Simulation summary

tetragonal germanium phosphide (space group I4mm), neutral H interstitial, 32-atom supercell by DFT-HSE06 -> electronic density of states near the Fermi level (within about 0.4 eV) 0.213 states/eV per atom
VNi (space group Pnma), Au-for-Ni substitution (11-fold site), 1-in-16 replacement by AM05 -> electronic density of states near the Fermi level (within about 0.4 eV) 1.075 states/eV per atom
Ca₂Cu₄AlGe₃ (space group P4̄m2), neutral vacancy on the Ge sublattice (5-fold site), 30-atom supercell by HSE12s -> electronic density of states near the Fermi level (within about 0.4 eV) 0.332 states/eV per atom
Ir3NiB3 (space group R-3) by DFT-PBEsol -> enthalpy of formation -0.20 eV atom⁻¹
Rb₂VCl₅Br (space group I4mm), neutral vanadium interstitial, 36 atoms per supercell, pure elements as reference by DFT-r2SCAN (remark: doubtful: the run may have ended in a false, metastable or unconverged electronic or spin state) -> E_form -3.55 eV
BaCuSbTe3 (space group P21/m) by mBEEF (remark: doubtful: it includes the strain energy of another functional's geometry) -> enthalpy of formation -0.72 eV atom⁻¹
Ti₃AuAl₂ (space group P4/mmm), (110) surface plane, film 4.0 angstroms in thickness by DFT-HSE06 -> calculated band gap Eg 0.00 eV
KMg₄Sb₃ (space group P4/mmm) by DFT (LDA) -> calculated width of the largest electronic gap close to EF 0.736 eV, calculated HOMO-LUMO gap 0.736 eV
Mg₂MnBr₆ (space group P3̄1m) by DFT (LDA) (remark: doubtful: it includes the strain energy of another functional's geometry) -> enthalpy of formation -1.48 eV atom⁻¹
Ca₂Pd₄Ga₃Si (space group P4̄m2) by DFT (LDA) -> electronic density of states near the Fermi level (within about 0.4 eV) 0.432 states/eV per atom
Mg2HfO4 (space group C2/m) by DFT-r2SCAN -> atomic volume 12.6 Å^3/atom
Ta3Mo (space group P21/m), (001) surface, 11.0 Å film by DFT-r2SCAN -> electronic density of states near the Fermi level (within about 0.2 eV) 0.886 states/eV per atom